With DFT (r2SCAN), we obtain for Bi_Cu at the fcc Cu Σ9 (221)[11̄0] symmetric tilt grain boundary (Bi boundary coverage Γ = 1/(0.39 nm²), extension normal to the boundary at 0 K with the in-plane lattice clamped, bicrystal with 80 sites, least width 5.1 Å and 12 Å between adjacent boundaries, its length with clean boundaries defining zero strain) (remark: less sure, as a step didn't converge; a rearranged structure's, as it gave way in part first, so it may depend much on the loading steps) a most-stretched Cu–Cu bond length at peak stress of 4.60 angstrom, a maximum cavity radius at peak stress, measured to the closest nucleus of 2.5 angstrom and a maximum sideways shift between adjacent atoms at the stress peak of 2.2 angstrom.